First-principles data

[RPBE//r2SCAN+rVV10] bare Ge(111), with adatoms and rest atoms (2×2), etch step CH2F2(g) → CH2F (on 1 Ge) + F (on 1 Ge) (CH2F2 breaking its C-F bond), A_cell = 1.66 nm² (remark: not checked against measurements): activation energy from the adsorbed state = 1.34 eV, E(TS) − E(separated reactants) = 1.43 eV, reverse barrier height = 2.33 eV, overall reaction barrier, taken as the greatest climb from any state to one after it = 1.43 eV
[HSE06-D3(BJ)//r2SCAN+rVV10] Si(100)-2×1 with both atoms of every dimer capped by a single H, reaction Si-H* + NiCp2 → Si-Ni(C5H5)* + CpH (ligand exchange on a hydrogen-ended surface), in-plane supercell area 1.18 nm² (remark: not checked against measurements; a spin crossing wasn't calculated; its electronic state is in doubt): activation energy from the adsorbed state = 1.20 eV, apparent activation energy (TS relative to the separated reactants) = 0.60 eV, barrier of the reverse reaction, largest rise from a local minimum to a saddle point = 0.27 eV
[rev-vdW-DF2//r2SCAN+rVV10] (101)-oriented alpha-cristobalite SiO2 with a surface concentration of 4.9 NH2/nm2, reaction N-H* + GaMe3 → N-GaMe2* + CH4 (first ligand exchange), A_cell = 1.63 nm² (remark: r2SCAN+rVV10 missed its lab check on barriers; the surface is metastable, as it has a lower form): activation energy from the adsorbed state = 1.33 eV, ΔE‡ relative to separated reactants = 0.34 eV, reverse barrier height measured from the adsorbed product state = 1.60 eV
[HSE06-D3(BJ)//r2SCAN+rVV10] otherwise H-terminated diamond (111) surface, reaction H2O(g) → OH* + H* (dissociative adsorption) at two neighbouring top atoms (bare C and bare C), in-plane supercell area 0.88 nm² (remark: r2SCAN+rVV10 missed its lab check on barriers; a spin crossing wasn't calculated; a structure isn't fully relaxed): activation energy from the adsorbed state = 0.72 eV
[rev-vdW-DF2//r2SCAN+rVV10] β-Si3N4(0001) (Cl: 6.0 nm⁻², NH: 6.0 nm⁻²), etch step (*N)2(*NH)SiCl + HF(g) + HF(g) → (*N)(*NH)SiClF + *NH + HF(g) (HF breaking the Si-N back bond (to *N), with a second HF as the proton's relay), A_cell = 1.50 nm² (remark: r2SCAN+rVV10 missed its lab check on barriers; a higher saddle may lie on the way; the saddle covers only a later part of the step): activation energy from the adsorbed state = 1.92 eV, E(TS) − E(separated reactants) = 1.40 eV
[r2SCAN+rVV10] bare Co(0001) surface, reaction BH3 → BH2* + H* (dissociative adsorption), in-plane supercell area 0.84 nm² (remark: this method missed its lab check on barriers): activation energy from the adsorbed state = 0.29 eV, apparent activation energy (TS relative to the separated reactants) = -2.12 eV, activation energy of the reverse reaction = 0.22 eV
[RPBE//r2SCAN+rVV10] 3/4-ML F-covered GaN(0001) (ML = one F per top Ga), ligand transfer F* + TiCl4 → Cl* + TiFCl3, which hands Cl to a top Ga atom (originally bonded to 3 N and 3 F), 1.40 nm² slab cell (remark: r2SCAN+rVV10 missed its lab check on barriers; a higher saddle may lie on the way; a lower path may exist; other bonds change too; the polar slab has an unscreened field; the saddle may be that of another motion): activation energy from the adsorbed state = 0.24 eV, energy of the transition state relative to the isolated reactants = -0.29 eV, activation energy of the reverse reaction, measured from the adsorbed products = 0.21 eV
[rev-vdW-DF2//r2SCAN+rVV10] hydroxylated α-Al2O3(0001), with 15.3 bridging OH per nm², reaction O-H* + InMe2(dmp) → O-InMe(dmp)* + CH4 (first ligand exchange; dmp = 3-dimethylaminopropyl), A_cell = 1.37 nm² (remark: r2SCAN+rVV10 missed its lab check on barriers): activation energy from the adsorbed state = 0.99 eV, ΔE‡ relative to separated reactants = 0.07 eV, reverse barrier height measured from the adsorbed product state = 1.46 eV, overall activation energy (maximum energy increase from any state to any later state, including desorption) = 0.99 eV
[RPBE//r2SCAN+rVV10] otherwise bare β2(2×4)-reconstructed InAs(001) surface, reaction PH3(g) + CH3* → PH2* + CH4(g) (exchange with a surface group; the molecule's H atom bonds to the surface group's C atom, and the rest of the molecule stays on the surface) at a surface In atom at the trench's edge, neighbouring As capped by H, 2.96 nm² simulation cell (remark: not checked against measurements): activation energy from the adsorbed state = 1.21 eV, apparent activation energy (TS relative to the separated reactants) = 1.13 eV, reverse reaction barrier relative to the adsorbed product state = 1.41 eV
[RPBE//r2SCAN+rVV10] otherwise clean GaP(110), reaction AsH2* + H* → AsH* + H2(g) (elimination from an adsorbed fragment; the group's H leaves with the other site's H) at two bonded surface atoms (Ga-AsH2 and P-H), A_cell = 1.25 nm² (remark: not checked against measurements; a lower path may exist): activation energy = 1.76 eV, reverse barrier height measured from the adsorbed product state = 1.21 eV
[RPBE//r2SCAN+rVV10] otherwise clean GaN(10-10), with one Sc atom in the nearest like top site that isn't bonded to the site, reaction CH3* + H* → CH4(g) (recombinative desorption) at two bonded surface atoms (Ga-CH3 and N-H), 1.32 nm² cell (remark: r2SCAN+rVV10 missed its lab check on barriers): activation energy = 2.38 eV, reverse reaction barrier relative to the adsorbed product state = 1.38 eV
[r2SCAN+rVV10] uncovered (10-10) face of ZnO in the wurtzite structure, reaction AlMe3 → AlMe2* + Me* (dissociative adsorption), in-plane supercell area 1.34 nm² (remark: this method missed its lab check on barriers): activation energy from the adsorbed state = 1.33 eV, apparent activation energy (TS relative to the separated reactants) = -1.14 eV, activation energy of the reverse reaction = 0.13 eV, effective energy barrier (largest climb from any state to any later state on the path) = 1.33 eV